Calculated properties

Sc2Ge2S5 (space group P-3m1) / HSE06 / calculated band gap 1.38 eV
In2GaAlO6 (space group Cm) / HSE06 / calculated band gap 3.21 eV
Mn3Fe2Ni5 (space group P4/mmm), +0.75% biaxial strain in the (001) plane / LDA / calculated band gap 0.00 eV
LiAg3H4F8 (space group R-3m), at 3 GPa / PBEsol / calculated band gap 1.67 eV
ThSb2 (space group P4/nmm), on the lattice of ThBi2 / PBEsol / calculated band gap 0.00 eV
Ca2NH (space group P-3m1) / GW (G₀W₀@PBE) / calculated band gap 2.61 eV
Sc2InN3 (space group I4/mmm) / revPBE / calculated band gap 0.58 eV
MoSSe, two-dimensional structure, -1% biaxial strain in its plane / PBE0@PBE / calculated band gap 2.81 eV
BaEuSi4 (space group P-3m1) / r2SCAN+rVV10 / calculated band gap 0.00 eV
HfMoS2Te2 (space group P3m1), +1.6% biaxial strain in the (0001) plane / PBEsol / calculated band gap 0.00 eV
CuAu-type CuInSe2, +3% uniaxial strain along [001] / HSE06 / calculated band gap 0.57 eV; vs observed: unstrained CuInSe2 (chalcopyrite, I-42d): band gap = 1.04 eV
LaTiO2S (space group P4/mmm) / r2SCAN / calculated band gap 0.00 eV
MgZn5O6 (space group P-3m1), -3% uniaxial strain along [11-20] / PBEsol0 / calculated band gap 3.40 eV
ZrMoTi2O8 (space group C222) / LAK / calculated band gap 0.00 eV
W2S3Se (space group P3m1), +1% uniaxial strain along [11-20] / PBE+D3(BJ) / calculated band gap 0.82 eV
alpha-cristobalite-like CO2, -3.6% biaxial strain in the (001) plane / HSE06@PBE / calculated band gap 9.10 eV
MgZnGeO4 (space group I212121), +2.4% uniaxial strain along [010] / PBE / calculated band gap 2.53 eV
LaCl3 (space group P63/m), on the lattice of LaBr3 / PBE+D3(BJ) / calculated band gap 3.40 eV; vs observed: LaCl3 (hexagonal, P63/m): band gap = 7.0 eV (single crystal, Ce-doped)
SrSnS2 (space group P21/c) / PBE+D3 / calculated band gap 1.11 eV
Mo2SSe2Te (space group P3m1) / PBE0 / calculated band gap 1.56 eV
Ir2PtCuAl8 (space group C222), +1.2% uniaxial strain along [001] / PBEsol / calculated band gap 0.00 eV
InAlAsBi (space group R3m), on the lattice of InAlAsSb / PBE0 / calculated band gap 0.73 eV
Rb2AgPO4 (space group P21/m), at 6 GPa / PBE / calculated band gap 2.58 eV
In2PBr (space group P-6m2) / r2SCAN / calculated band gap 0.90 eV